When Ge$_2$TiV (space group Pmmm) (P = 6 GPa) is calculated with DFT-PBEsol, the mean atomic volume is 14.2 A^3/atom.

We ran DFT (r2SCAN) on AlBa$_4$ScSe$_{10}$Y$_2$ (space group Cm) and found that its theoretical density is 4.947 g/cm³, its average distance from each atom to its closest neighbor is 2.774 Å, its unit-cell parameter a is 18.26 Å, its lattice constant b is 4.278 Å, its cell parameter along the c axis is 13.66 Å and its conventional unit cell angle β is 91.77 deg.

When rock-salt IRb (P = 4.5 GPa) is calculated with DFT-PBEsol, the hole conductivity effective mass (directional harmonic mean) is 0.742 m_e.

We ran r²SCAN+D3(BJ) on Mo$_3$S$_5$Se$_3$Ta (space group P3m1) ((0001) biaxial strain, ε = +1%) and found that its magnetization M is 0.06 μ_B/atom.

We ran DFT (LDA) on GeSi$_3$Sn$_2$ (space group Imm2) ((001) biaxial strain, ε = +2%) and found that its energy relative to the unstrained structure is 7.261 meV atom⁻¹ and its average in-plane stress (tensile positive) is 2.362 GPa.

When PbS$_2$ (space group I4/mcm) ((100) biaxial strain, ε = -1%) is calculated with DFT-PBEsol, the energy relative to the unstrained structure is 0.932 meV atom⁻¹ and the average in-plane stress (tensile positive) is -0.652 GPa.

When CdSeTeZn (space group P3m1) ((11-20) biaxial strain, ε = +2%) is calculated with PET-OMAD-S (machine-learned potential), the energy relative to the unstrained structure is 5.649 meV atom⁻¹ and the average in-plane stress (tensile positive) is 1.609 GPa.

We ran PET-OMat-S (machine-learned potential) on CrFeCo4Ge2 (space group R-3m) and found that its mean atomic volume is 11.9 A^3/atom.

When CCa$_3$S (space group Pm-3m) is calculated with PET-OMat-S (machine-learned potential), the lowest Γ-point phonon frequency excluding acoustic modes (imaginary reported as negative) is -96.71 1/cm.

When LuO$_3$Sc (space group I4/mcm) is calculated with DFT-PBE (remark: without LO-TO splitting), the highest Γ-point phonon frequency is 816 1/cm.

When wurtzite AlN is calculated with DFT-PBE, the calculated band-gap energy is 4.50 eV. In the lab, AlN (P63mc) shows a band gap of 6.2 eV (wurtzite, 300 K, direct).

When HfTa3Si4 (space group Pmmm) (at 20 GPa) is calculated with DFT (r2SCAN), the average DOS within approximately ±0.2 eV of the Fermi level is 0.373 states/eV per atom.